{"compound": "low-density amorphous structure of InGaZnO4 at 4.75 grams per cubic centimetre", "system": "O atom (bonded to 1 In, 1 Ga and 1 Zn at 1.87 to 2.07 Å), pristine structure from quench run 2", "method": "HSE06 on r²SCAN geometries", "remark": "such values missed their lab check; a learned potential made the glass", "¹⁷O NMR quadrupolar coupling parameter C_Q [MHz]": 5.65}
{"compound": "a-SiO2 (4.1 OH/nm²)", "system": "trichloro(cyclopentadienyl)hafnium adsorbed on a full inhibitor layer of bis(dimethylamino)dimethylsilane (bound by SiMe2(NMe2)2 + H* → SiC4H12N* + C2H7N; 2.1 per nm²), supercell area of 1.45 nm²", "method": "rev-vdW-DF2//r²SCAN+rVV10", "remark": "not checked against measurements; one patch of a glass that a learned potential made; the slab has a lower form", "E_ads of the molecule (negative = bound) [eV]": -0.71}